First-principles data

orthorhombic InGa2As3 (Imm2, No. 44), (100) slab, film 4.1 angstroms in thickness by DFT-PBEsol → ionization energy 5.16 eV
monoclinic As2Se3 (arsenic triselenide) (C2/m, No. 12), atomically thin sheet, 1 layer thick by PBE+D3(BJ) → ionization energy 5.11 eV